tetragonal NpTl2I2Cl4 (I4/mmm, #139) by r²SCAN+U → electrons per atom (filled shells, Tl 6s) 2.0, band centre from the valence band top (filled shells, Tl 6s) -3.94 eV, electrons per atom (filled shells, Tl 6p) 0.6, electrons per atom (filled shells, Np 6d) 2.2, electrons per atom (filled shells, Np 5f) 3.8, band centre from the valence band top (filled shells, Np 5f) -1.05 eV
monoclinic NbZrBi3O9 (P21, #4) by r2SCAN → electrons per atom (filled shells, Nb 4d) 2.5, band centre from the valence band top (filled shells, Nb 4d) -3.76 eV, electrons per atom (filled shells, O 2p) 4.9, band centre from the valence band top (filled shells, O 2p) -2.36 eV
trigonal Al3La9N2 (P-3m1, #164) by r2SCAN → electrons per atom (filled shells, La 5d) 2.0, band centre from the Fermi level (filled shells, La 5d) -1.60 eV, electrons per atom (filled shells, La 4f) 0.1, band centre from the Fermi level (filled shells, La 4f) -1.73 eV, electrons per atom (filled shells, Al 3p) 2.2, band centre from the Fermi level (filled shells, Al 3p) -1.22 eV
tetragonal Ni6SiAs (P4/mmm, #123) by r2SCAN → electrons per atom (filled shells, Ni 3d) 8.9, band centre from the Fermi level (filled shells, Ni 3d) -2.28 eV, electrons per atom (filled shells, Si 3p) 3.0, band centre from the Fermi level (filled shells, Si 3p) -5.33 eV, electrons per atom (filled shells, As 4s) 1.7, band centre from the Fermi level (filled shells, As 4s) -12.88 eV
trigonal PbAg2Rb3Cl9 (P-3m1, #164) by r²SCAN+rVV10 → electrons per atom (filled shells, Rb 4p) 6.0, band centre from the Fermi level (filled shells, Rb 4p) -10.07 eV, electrons per atom (filled shells, Ag 4d) 9.6, band centre from the Fermi level (filled shells, Ag 4d) -3.23 eV, electrons per atom (filled shells, Pb 6s) 1.7, band centre from the Fermi level (filled shells, Pb 6s) -7.10 eV
tetragonal Pt4YCa2Ge3 (P-4m2, #115) by r2SCAN → electrons per atom (filled shells, Y 4d) 2.2, band centre from the Fermi level (filled shells, Y 4d) -2.98 eV, electrons per atom (filled shells, Pt 5d) 9.1, band centre from the Fermi level (filled shells, Pt 5d) -3.74 eV, electrons per atom (filled shells, Ge 4s) 1.5, band centre from the Fermi level (filled shells, Ge 4s) -9.27 eV
rhombohedral Rh4HfSc3 (R-3m, #166) by r2SCAN → electrons per atom (filled shells, Sc 3d) 1.8, band centre from the Fermi level (filled shells, Sc 3d) -2.91 eV, electrons per atom (filled shells, Hf 5d) 2.8, band centre from the Fermi level (filled shells, Hf 5d) -3.32 eV, electrons per atom (filled shells, Rh 4d) 8.4, band centre from the Fermi level (filled shells, Rh 4d) -3.20 eV
triclinic FeCeSi2 (P-1, #2) by r2SCAN → electrons per atom (filled shells, Si 3p) 2.8, band centre from the Fermi level (filled shells, Si 3p) -3.34 eV
rhombohedral ZnCuTe2 (R3m, #160) by r²SCAN+rVV10 → electrons per atom (filled shells, Te 5p) 4.8, band centre from the Fermi level (filled shells, Te 5p) -2.55 eV
LuCuSi (P63/mmc) by r2SCAN → electrons per atom (filled shells, Lu 5d) 2.3, band centre from the Fermi level (filled shells, Lu 5d) -3.15 eV, electrons per atom (filled shells, Lu 4f) 14, band centre from the Fermi level (filled shells, Lu 4f) -5.02 eV, electrons per atom (filled shells, Cu 3d) 9.7, band centre from the Fermi level (filled shells, Cu 3d) -3.79 eV
C10H9NO (P21) by r²SCAN+rVV10 → electrons per atom (filled shells, C 2p) 2.8, band centre from the valence band top (filled shells, C 2p) -4.31 eV, electrons per atom (filled shells, H 1s) 0.7, band centre from the valence band top (filled shells, H 1s) -4.98 eV, electrons per atom (filled shells, O 2p) 4.6, band centre from the valence band top (filled shells, O 2p) -2.89 eV
monoclinic Co2TeO3Cl2 (P21/m, #11) by r²SCAN+U+rVV10 → electrons per atom (filled shells, Cl 3p) 5.6, band centre from the valence band top (filled shells, Cl 3p) -2.32 eV, electrons per atom (filled shells, O 2p) 5.1, band centre from the valence band top (filled shells, O 2p) -3.44 eV
monoclinic In3PdBa2 (Cm, #8) by r2SCAN → electrons per atom (filled shells, Ba 5p) 5.9, band centre from the Fermi level (filled shells, Ba 5p) -14.00 eV, electrons per atom (filled shells, Pd 4d) 9.5, band centre from the Fermi level (filled shells, Pd 4d) -2.65 eV, electrons per atom (filled shells, In 5s) 1.4, band centre from the Fermi level (filled shells, In 5s) -5.21 eV
Au2InGa3 (P-4m2) by r2SCAN → electrons per atom (filled shells, Ga 4s) 1.3, band centre from the Fermi level (filled shells, Ga 4s) -6.14 eV, electrons per atom (filled shells, Ga 4p) 2.0, band centre from the Fermi level (filled shells, Ga 4p) -3.80 eV
Rb3PO4·7H2O (P21) by r2SCAN → electrons per atom (filled shells, Rb 4p) 6.0, band centre from the valence band top (filled shells, Rb 4p) -8.90 eV, electrons per atom (filled shells, H 1s) 0.4, band centre from the valence band top (filled shells, H 1s) -6.90 eV, electrons per atom (filled shells, P 3p) 1.1, band centre from the valence band top (filled shells, P 3p) -4.14 eV
hexagonal AlPdZr (P63/mmc, #194) by r2SCAN → electrons per atom (filled shells, Zr 4d) 3.1, band centre from the Fermi level (filled shells, Zr 4d) -2.23 eV, electrons per atom (filled shells, Pd 4d) 9.2, band centre from the Fermi level (filled shells, Pd 4d) -3.85 eV, electrons per atom (filled shells, Al 3p) 2.3, band centre from the Fermi level (filled shells, Al 3p) -2.90 eV